First-principles data

According to DFT-PBEsol, Cr-doped zinc-blende AlN (33.3% of cations replaced) (zero pressure, one Al$_{32}$Cr$_{16}$N$_{48}$ SQS) (remark: not checked against measurements; a structure has almost no gap, so the k-mesh may be too coarse; an electronic state is unsure) has a relative energy with respect to the wurtzite phase of -36.0 meV per formula unit.
At the CCSD(T)//ωB97X-D3(BJ) level, gaseous PO2Br (name: bromodioxophosphorus) (remark: not checked against measurements) shows a first vertical ionization energy of 11.91 eV, an adiabatic ionization potential of 11.83 eV, a vertical electron affinity (VEA) of 0.76 eV, an EA_adiab of 2.22 eV and an anion VDE of 3.40 eV.
According to ωB97M-V/SMD//B3LYP-D4, acid hydrolysis of the Si–Cl bond in SiCl$_2$(OH)-Cl by aqueous H$_3$O⁺ (associative attack at 1 molar etchant, with 3 more water molecules included explicitly) (remark: this method missed its lab check; probably too high, as the hydronium must stay beside the bond) has a Gibbs energy of activation at 25 °C taken as the largest increase from the reactants or any preceding minimum of 71.4 kJ/mol, a log₁₀(k$_{TST}$/s⁻¹) per bond (25 °C, [etchant] = 1 M) of 0.3 and a log k$_2$ (Eyring, per bond, k$_2$ in M⁻¹ s⁻¹, 25 °C, infinite dilution) of 0.3.
At the HSE06 on r²SCAN geometries level, an In atom (bonded to 7 O at 2.06 to 2.45 Å) in amorphous InGaZnO_x (In/Ga/Zn molar ratio 3/1/2) (non-defective cell, melt-quench realization 1) (remark: such values missed their lab check, which had only other elements; a learned potential made the glass) shows an indium-115 quadrupolar coupling C_Q of -301 MHz.